| crystal | symmetry | system | functional | remark | result |
|---|---|---|---|---|---|
| BiYO2Te | I4mm, No. 107 | +2.4% uniaxial strain along [100] | HSE06@PBE | - | calculated band-gap energy 1.31 eV |
| Fe2Pt3Pd3 | P4mm | +0.8% biaxial strain in the (001) plane | DFT-PBEsol | - | N(E) within ~0.2 eV of EF 1.065 states/eV per atom; spin polarization near EF -41.44 %; largest atomic spin magnetic moment 3.221 μ_B; avg. in-plane stress (+ = tension) 2.042 GPa |
| HfSi2O6 | C222, No. 21 | +5.4% shear strain between [100] and [010] | DFT (LDA) | - | me* 0.57 mₑ |
| WMoS2Se2 | P-6m2 | +2% uniaxial strain along [1-100], other dimensions held | GFN1-xTB (tight binding) | - | strain energy 3.574 meV/atom; applied uniaxial stress (σ > 0 for tension) 3.082 GPa |
| zinc-blende manganese mononitride | - | +2% biaxial strain in the (110) plane | DFT-PBEsol | without LO-TO splitting | top zone-centre optical mode 560 cm^-1 |
| ZrSi3O8 | C2 | - | DFT-PBE | - | calculated band-gap energy 5.44 eV |
| AuAg | P-6m2, No. 187 | - | EAM (force field) | - | Debye temperature ΘD from the average sound velocity 199.3 K |
| NaLaZr2O6 | Cmmm, No. 65 | - | DFT-PBE | doubtful | calculated min. direct gap 3.037 eV |